crystal	system	functional	remark	result
the reaction Ni(CH3C(CH2)CH3)* → Ni* + CH3C(CH2)CH3* on Al-terminated NiAl(100)	-	harmonic transition-state theory on r²SCAN+rVV10//rev-vdW-DF2	the same calculation in rev-vdW-DF2 missed its lab check on barriers; the barrier may be too low, as DFT didn't follow the whole path	base-10 logarithm of the forward reaction rate constant in s⁻¹ at 200 °C 3.1; base-10 logarithm of the forward reaction rate constant in s⁻¹ at 300 °C 4.7; base-10 logarithm of the forward reaction rate constant in s⁻¹ at 400 °C 5.9; log10(k_rev/s⁻¹) at 300 °C, per site at unit coverages 6.5
the reaction SiF2N(CH3)2* → N(CH3)2* + SiF2* on Mo/Si-terminated tetragonal MoSi2(110)	-	harmonic transition-state theory on RPBE//rev-vdW-DF2	-	base-10 logarithm of the forward reaction rate constant in s⁻¹ at 200 °C 3.1; base-10 logarithm of the forward reaction rate constant in s⁻¹ at 300 °C 4.9; base-10 logarithm of the forward reaction rate constant in s⁻¹ at 400 °C 6.2; log10(k_rev/s⁻¹) at 300 °C, per site at unit coverages 6.4
reaction Rh(EtCp)(cod)* → Rh(cod)* + (EtCp)* on Rh(100)	cod: 1,5-cyclooctadiene	harmonic transition-state theory on rev-vdW-DF2	this method missed its lab check on barriers; an adsorbed state has a lower form, perhaps behind a barrier; only an estimate, as no saddle converged	base-10 logarithm of the forward reaction rate constant in s⁻¹ at 200 °C 9.0; base-10 logarithm of the forward reaction rate constant in s⁻¹ at 300 °C 9.5; base-10 logarithm of the forward reaction rate constant in s⁻¹ at 400 °C 10.0
bond-breaking step that turns adsorbed Hf(NH2)Cl2 into adsorbed Hf(NH)Cl2 plus hydrogen adatom on Hf/N-terminated HfN(100)	-	harmonic transition-state theory on RPBE//rev-vdW-DF2	the barrier may be too low, as DFT didn't follow the whole path	base-10 logarithm of the forward reaction rate constant in s⁻¹ at 200 °C 7.1; base-10 logarithm of the forward reaction rate constant in s⁻¹ at 300 °C 8.1; base-10 logarithm of the forward reaction rate constant in s⁻¹ at 400 °C 8.8; log10(k_rev/s⁻¹) at 300 °C, per site at unit coverages 2.7
surface reaction H2O2_ads → OOH_ads + H_ads on single-crystal Ni(111)	-	harmonic transition-state theory on RPBE//rev-vdW-DF2	only an estimate, as no saddle converged; a reactant or product has no intact minimum; further bonds break past the saddle	base-10 logarithm of the forward reaction rate constant in s⁻¹ at 200 °C 6.1; base-10 logarithm of the forward reaction rate constant in s⁻¹ at 300 °C 7.1; base-10 logarithm of the forward reaction rate constant in s⁻¹ at 400 °C 7.8; log10 γ at 300 °C, γ = reaction probability per gas-surface collision -8.2
CH3* → CH2* + H* over Al/Sc-terminated Al3Sc(111) already carrying 8.6 CH3/nm²	1.16 nm² cell	harmonic transition-state theory on optB88-vdW//rev-vdW-DF2	the same calculation in rev-vdW-DF2 missed its lab check on clean surfaces' barriers	base-10 logarithm of the forward reaction rate constant in s⁻¹ at 200 °C 2.6; base-10 logarithm of the forward reaction rate constant in s⁻¹ at 300 °C 4.4; base-10 logarithm of the forward reaction rate constant in s⁻¹ at 400 °C 5.7; log10(k_rev/s⁻¹) at 300 °C, per site at unit coverages 1.6
reaction ZrCpCl3* → ZrCpCl2* + Cl* on Al-terminated D023-ZrAl3(110)	-	harmonic transition-state theory on optB88-vdW//rev-vdW-DF2	the same calculation in rev-vdW-DF2 missed its lab check on barriers	base-10 logarithm of the forward reaction rate constant in s⁻¹ at 200 °C 11.5; base-10 logarithm of the forward reaction rate constant in s⁻¹ at 300 °C 11.7; base-10 logarithm of the forward reaction rate constant in s⁻¹ at 400 °C 11.9; log10(k_rev/s⁻¹) at 300 °C, per site at unit coverages 7.4; log10 γ at 300 °C, γ = reaction probability per gas-surface collision 0.0
reaction Zr(MeCp)* + H* → Zr* + MeCpH* on Si-terminated ZrSi2(021) (axes c < a < b)	MeCpH: 1-methylcyclopentadiene	harmonic transition-state theory on optB88-vdW//rev-vdW-DF2	the same calculation in rev-vdW-DF2 missed its lab check on barriers; the path's real top is probably higher; only an estimate, as no saddle converged	log10 of the forward rate constant in s⁻¹ at 200 °C, per site at unit coverages -18.6; log10 of the forward rate constant in s⁻¹ at 300 °C, per site at unit coverages -12.9; log10 of the forward rate constant in s⁻¹ at 400 °C, per site at unit coverages -8.9; log10(k_rev/s⁻¹) at 300 °C, per site at unit coverages 6.9
reaction Al(CH3)2* + CuI* → Al(CH3)2I* + Cu* on Al/Cu-terminated η2-CuAl(001) (axes b < c < a)	-	harmonic transition-state theory on rev-vdW-DF2	this method missed its lab check on barriers	log10 of the forward rate constant in s⁻¹ at 200 °C, per site at unit coverages 5.1; log10 of the forward rate constant in s⁻¹ at 300 °C, per site at unit coverages 6.4; log10 of the forward rate constant in s⁻¹ at 400 °C, per site at unit coverages 7.4; log10(k_rev/s⁻¹) at 300 °C, per site at unit coverages 9.0
MoOCl3(ads) → MoOCl2(ads) + Cl(ads) on Mo(110) at an O precoverage of 10.7 nm⁻²	1.12 nm² cell	harmonic transition-state theory on r²SCAN+rVV10//rev-vdW-DF2	the same calculation in rev-vdW-DF2 missed its lab check on clean surfaces' barriers; the layer rearranges into a higher form than its reference, and a lower one may exist; an adsorbed state may be short-lived; it may split as it lands; a ligand has nearly left the adsorbed molecule; the layer has a lower arrangement that the search missed; may be too fast, as any rise to the separated fragments isn't counted	base-10 logarithm of the forward reaction rate constant in s⁻¹ at 200 °C 7.7; base-10 logarithm of the forward reaction rate constant in s⁻¹ at 300 °C 8.6; base-10 logarithm of the forward reaction rate constant in s⁻¹ at 400 °C 9.3
bond-breaking step that turns adsorbed CH3C(CH2)CH3 into adsorbed CH3C(CH2)CH2 plus hydrogen adatom on Al/Ru-terminated RuAl(110)	-	harmonic transition-state theory on r²SCAN+rVV10//rev-vdW-DF2	the same calculation in rev-vdW-DF2 missed its lab check on barriers; the slab's lower magnetic state isn't used	base-10 logarithm of the forward reaction rate constant in s⁻¹ at 200 °C 10.4; base-10 logarithm of the forward reaction rate constant in s⁻¹ at 300 °C 10.9; base-10 logarithm of the forward reaction rate constant in s⁻¹ at 400 °C 11.2; log10(k_rev/s⁻¹) at 300 °C, per site at unit coverages 4.6; log10 γ at 300 °C, γ = reaction probability per gas-surface collision 0.0
surface reaction CHCHCCH(O)CH2CH2CC* + O* ⟶ CCHCCH(O)CH2CH2CC* + OH* on the Ir(100) slab	-	harmonic transition-state theory on RPBE//rev-vdW-DF2	-	log10 of the forward rate constant in s⁻¹ at 200 °C, per site at unit coverages 5.0; log10 of the forward rate constant in s⁻¹ at 300 °C, per site at unit coverages 6.4; log10 of the forward rate constant in s⁻¹ at 400 °C, per site at unit coverages 7.5; log10(k_rev/s⁻¹) at 300 °C, per site at unit coverages 8.4